{"compound": "K3AuSi3Ge", "space_group": "#31", "method": "GGA-PBEsol", "formation energy per atom [eV atom⁻¹]": -0.2}
{"compound": "ZnTe", "method": "SevenNet-l3i5 (machine-learned potential)", "formation energy per atom [eV atom⁻¹]": -0.5, "experimental value": "formation enthalpy -120 kJ/mol (cubic)"}
{"compound": "Sb2RuFeO6", "space_group": "#146", "method": "GGA-PBEsol", "formation energy per atom [eV atom⁻¹]": -1.1}
{"compound": "YNbO4", "space_group": "P2/c", "method": "GGA-PBE", "remark": "doubtful: it includes the strain energy of another functional's geometry", "formation energy per atom [eV atom⁻¹]": -3.2}